Simulation summary

| formula | space group | case | theory | remark | result |
|---|---|---|---|---|---|
| otherwise clean Si(001)-(2×1) with one subsurface Sn atom directly below the reaction site | - | reaction Cl* + H* → HCl(g) (recombinative desorption) at the two atoms of one dimer (Si-Cl and Si-H), 2.36 nm² surface cell | r²SCAN+rVV10 | the saddle may be that of another motion | zero-point correction to the activation barrier -0.05 eV |
| P substituting for one Mo atom at a depth of 3.0 Å in Mo(100) | - | - | rev-vdW-DF2 | this method missed its lab check on pure metals | substitution energy (P taken from gaseous PH3 minus 3/2 H2, Mo returned to solid Mo) -0.42 eV; segregation energy (from the like site 4.6 Å deep, negative if this site is favored) -0.52 eV |
| *CH₃NHCHCH₂ → *CH₃NHCCH₂ + *H over Co(0001) | - | - | rev-vdW-DF2 | this method missed its lab check | activation barrier from the adsorbed reactant 0.49 eV; energy of the transition state relative to the gas-phase reactant -1.02 eV |
| thermal ALD of ruthenium on Ru(0001) with ruthenocene as the precursor and O₂ as the co-reactant | - | doses: 10 Pa for 2 s then 100 Pa for 10 s, with 5 s purges | a mean-field microkinetic model on optB88-vdW//rev-vdW-DF2 (worse than guessing on published processes) | this model missed its lab check; the model has no sink for the precursor's carbon, so any that stays limits growth; no sign that the precursor is stable | highest temperature of the ALD window (scanned from 50 to 400 °C) 400 °C |
| the aqueous oxidation of the Ge-H bond of Ge(GeH3)2(OH)-H (a cluster model of germanium) by H2O2 | - | 3 further explicit waters, etchant at 1 mol/L, one-step oxidation | ωB97M-V/SMD//B3LYP-D4 | this method missed its lab check; the change with temperature is unreliable; B3LYP-D4 and ωB97M-V disagree, so the saddle may be misplaced; probably too high, as this functional overestimates saddles with a long O-O bond; ωB97M-V's barriers for Ge and SiGe are far above those from measured etch rates | Gibbs energy barrier at 80 °C (largest rise from the reactants or any minimum reached first) 164.1 kJ/mol; log10 of the Eyring rate per bond in s⁻¹ (80 °C, 1 mol/L of etchant) -11.4 |
| subsurface interstitial C under the W(110) surface | - | 1.8 C atoms/nm², most stable site 2.15 to 4.3 Å deep | r²SCAN+rVV10 on rescaled rev-vdW-DF2 geometries | the same calculation in rev-vdW-DF2 missed its lab check on pure metals | absorption energy (C taken from gaseous CH4 minus 2 H2, negative if exothermic) 3.20 eV; energy relative to C on the surface 2.28 eV |
| monoclinic HfO2 | P21/c | interstitial H next to interstitial O, charge 0, spin 1/2, about C1 symmetry, nucleus: H with 1 O at 0.97 Å and 1 Hf at 2.52 Å, part of the defect, 2.28 Å from the atom with the most spin | DD-PBE0 on HSE06 geometries | this charge is never the stable one | isotropic ¹H hyperfine coupling a -18.0 MHz; axial ¹H hyperfine coupling b (A∥ = a + 2b) 13.9 MHz; net spin on the atom (in its Voronoi cell) 0.002 electrons |
| vapor-phase conversion of IrF₆ to Ir(N(CH₃)₂)F₅ by ligand exchange with SiH₃N(CH₃)₂ (byproduct SiH₃F) | - | - | transition-state theory with Eckart tunneling on r²SCAN-D4//ωB97X-D3(BJ) | not checked against measurements; in ωB97M-V at 300 °C it's limited by collisions, so only an upper bound; needs a change of spin, so may be far slower; overstated, as the saddle lies below the reactants; strong spin-orbit coupling is left out | log10 of the rate constant in cm³ molecule⁻¹ s⁻¹ (100 °C, quartet path, high-pressure limit) -12.1; log10 of the rate constant in cm³ molecule⁻¹ s⁻¹ (200 °C, quartet path, high-pressure limit) -12.4; log10 of the rate constant in cm³ molecule⁻¹ s⁻¹ (300 °C, quartet path, high-pressure limit) -12.5; log10 of the rate constant in cm³ molecule⁻¹ s⁻¹ (400 °C, quartet path, high-pressure limit) -12.6 |
| AlCTa₂ | P6₃/mmc, No. 194 | Cu_{Al} | PBEsol on r²SCAN geometries | not checked against measurements | solution energy (against bulk Cu and bulk Al) 0.94 eV |
| hydrolytic cleavage of the Si–H bond in Si(OH)F₂-H in liquid water | - | in neat water with 3 additional explicit waters, associative route | LC-ωPBE-D3(BJ)/SMD//B3LYP-D4 | this method missed its lab check; the change with temperature is unreliable | log10 of the Eyring rate per bond in s⁻¹ (80 °C, in pure water) 0.5; log10 of the Eyring rate per bond in s⁻¹ (160 °C, in pure water) 1.4 |
| amorphous In-Ga-Zn-O (In:Ga:Zn = 1:1:4) | - | O atom (bonded to 2 Ga and 2 Zn; to 2 Ga and 1 Zn without the defect; 3.07 Å from the defect) at an O vacancy holding one H (charge -1; as H on metal; the missing O was bonded to 1 In and 3 Zn; nearest metals Ga at 1.5 Å, In at 1.8 Å, Zn at 2.5 Å, Zn at 2.6 Å and Zn at 3.3 Å) | LAK on r²SCAN geometries | such values missed their lab check; a learned potential made the glass; metals trap two of the electrons, and in HSE06 such forms are almost never as stable as charge +1 | quadrupole coupling C_Q of ¹⁷O -2.85 MHz |
| free film of θ (C2/m) Al2O3 | - | with water at a chemical potential of -1.0 eV from a free molecule's energy at 0 K, from bulk and surface energies alone | r²SCAN on r²SCAN+rVV10 geometries | the same calculation in r2SCAN+rVV10 missed its lab check; rough under about 2 nm | thickness below which it is more stable than the α (corundum, R-3c) phase (at that phase's density) 1.5 nm |
| W–I bond cleavage on electron attachment to gas-phase WI giving I⁻ and neutral W | - | - | ωB97M-V//ωB97X-D3(BJ) | not checked against measurements; a ground state's spin is unsure | thermochemical threshold energy at 0 K -0.06 eV |
| the gas-phase dissociation Si(nPr)F2 → Si(nPr)F + F | - | - | ωB97M-V//ωB97X-D3(BJ) | not checked against measurements | bond dissociation energy at 0 K 5.03 eV |
| 4H-silicon carbide | - | Nᵢ-P_{Si} associate, 4H polytype, charge +1, spin 1/2, on the quasi-cubic site of Si, about C1 symmetry, nucleus: Si with 1 N at 1.72 Å and 3 C at 1.84 to 1.91 Å, 2.53 Å from the atom with the most spin, mean of 2 alike | HSE06 | - | net spin on the atom (in its Voronoi cell) 0.024 electrons; net s spin on the atom (in its PAW sphere) 0.008 electrons; net p spin on the atom (in its PAW sphere) 0.011 electrons; net d spin on the atom (in its PAW sphere) 0.007 electrons |
| C_O in a-Al₂O₃ between ruthenium electrodes with (0001) surfaces | - | interface #1, 1.3 Å from the electrode's outermost atomic layer, first shell of 2 Al and 1 Ru, 10.5×10¹³/cm² | HSE06 | one site in one model; the defect moves or rebonds away from this site; run without spin; not checked against measurements | formation energy at the electrode's Fermi level (against graphite and O2 molecules) 3.49 eV |
| amorphous In-Ga-Zn-O (In:Ga:Zn = 4:1:1) | - | O atom (bonded to 3 In and 1 Zn at 2.10 to 2.26 Å), defect-free, melt-quenched sample 3 | r²SCAN with semicore states | such values missed their lab check; a learned potential made the glass | quadrupole coupling C_Q of ¹⁷O 2.41 MHz |
| amorphous In-Ga-Zn oxide (In:Ga:Zn = 5:1:3) | - | O atom (bonded to 3 In and 1 Zn at 1.95 to 2.24 Å), defect-free, quenched sample 3 | LAK on r²SCAN geometries | such values missed their lab check; a learned potential made the glass | quadrupole coupling C_Q of ¹⁷O 3.42 MHz |
| an O vacancy near the interface of amorphous SiO2 on amorphous InGaZnO4 | - | 1.3 Å into the amorphous InGaZnO4 from interface 1, total charge +2, reaction: H in the O vacancy + H on a nearby anion → the vacancy + H2 | HSE06 + transition-state theory with a kT/h prefactor | one path at one site in one model; not checked against measurements | log10 of the zero-point-corrected forward rate per second (at 125 °C) 6.9; log10 of the zero-point-corrected forward rate per second (at 400 °C) 9.6 |
| the aqueous cleavage of the Ge-Si bond of Ge(OH)3-SiH3 (a cluster model of SiGe) by F⁻ | - | 3 further explicit waters, etchant at 1 mol/L, associative path | DLPNO-CCSD(T)/CBS//B3LYP-D4 plus ωB97M-V/SMD solvation | this method missed its lab check; the change with temperature is unreliable; ωB97M-V's barriers for Ge and SiGe are far above those from measured etch rates | log10 of the Eyring rate per bond in s⁻¹ (80 °C, 1 mol/L of etchant) -11.4 |
| slab model of the antipolar orthorhombic Pbca Hf₀.₅Zr₀.₅O₂ (001) surface (free-standing, 6 cation layers) | - | Miller indices referred to a 10.0 × 5.2 × 5.1 Å cell, alternating Hf and Zr planes, 5 H₂O adsorbed per 53 Å² cell on each surface | r²SCAN on r²SCAN+rVV10 geometries | the same calculation in r2SCAN+rVV10 missed its lab check | surface energy (mean of both faces, relative to the crystal and free H2O at 0 K) -0.4 J/m2; energy change from the bare film (per H2O taken up, negative if favorable) -1.492 eV |
| w-aluminum nitride | - | Vac_{Al}-Ge_{Al} associate, most favourable atomic arrangement for each defect charge | HSE06 | not checked against measurements | transition level above the valence band top at a hydrostatic volume change of -1.5% (0/-1) 1.993 eV; transition level above the valence band top at a hydrostatic volume change of +1.5% (0/-1) 1.989 eV; transition level above the valence band top at -2% biaxial strain in the (001) plane (0/-1) 2.283 eV; transition level above the valence band top at +2% biaxial strain in the (001) plane (0/-1) 1.703 eV; transition level above the valence band top at -1% strain under uniaxial stress along [100] in the most favourable orientation (0/-1) 2.066 eV; transition level above the valence band top at +1% strain under uniaxial stress along [100] in the most favourable orientation (0/-1) 1.955 eV |
| amorphous InGaZnO₄ | - | O atom (bonded to 3 Ga and 1 Zn; 3.23 Å from the defect) at interstitial H (charge -1; as a hydroxyl; nearest metals Ga at 2.5 Å, Zn at 2.7 Å, In at 3.0 Å, In at 3.2 Å and Zn at 3.6 Å) | HSE06 on r²SCAN geometries | such values missed their lab check; a learned potential made the glass; metals trap two of the electrons, and in HSE06 such forms are almost never as stable as charge +1; includes a lasting rearrangement of the glass | quadrupole coupling C_Q of ¹⁷O 2.33 MHz |
| polar orthorhombic (Pca21) HfO2 with N on 1.56% of the anion sites and F on 1.56% of the anion sites | - | σ = 0, Hf₃₂O₆₂NF simulation cell, monodomain, direction 1 = longest axis, direction 3 = +P defined from the fluorite structure | r2SCAN | not checked against measurements | elastic constant C44 95 GPa; elastic constant C55 92 GPa; elastic constant C66 134 GPa |